Computed values

- orthorhombic BaPbZr2O6 (Amm2), biaxial ε∥ = -2.4%, (001) plane: PET-OMat-S (machine-learned potential) cell volume per atom 15 Å³/atom
- Ta3IrO8 (P2/m): LDA formation enthalpy -2.6 eV atom⁻¹
- W2TiVO8 (Cm): LDA (remark: doubtful: it includes the strain energy of another functional's geometry) formation enthalpy -2.6 eV atom⁻¹
- Pd5CoSn2 (Pmm2), at 2.5 GPa: LDA electronic density of states at the Fermi level N(EF) 0.769 states/eV per atom, spin polarization near EF -49.65 %, maximum atom-resolved spin moment 1.479 Bohr magnetons
- rhombohedral LiCa3MgB3N6 (R-3m), biaxial ε∥ = +2.4%, (0001) plane: BLYP cell volume per atom 13 Å³/atom
- monoclinic Pd2Au3Ag (C2/m), biaxial ε∥ = +1%, (001) plane: r²SCAN cell length a 5.021 Å, cell length b 8.723 Å, lattice constant c 4.878 Å, calculated density 15.06 g/cm³, nearest-neighbor distance averaged over all atoms 2.835 Å, minimum first-shell distance around Au 2.832 Å
- trigonal In2AlP3 (P3m1), in the unit cell of In2AlAs3: GW (G0W0@PBE) calculated smallest valence-to-conduction band gap at the same k-point 1.056 eV
- InGa2N3 (I-4m2), -1% biaxial strain in the (001) plane: GFN1-xTB (tight binding) minimum optical phonon frequency ω_min at the Γ point (imaginary modes negative) 88.91 cm⁻¹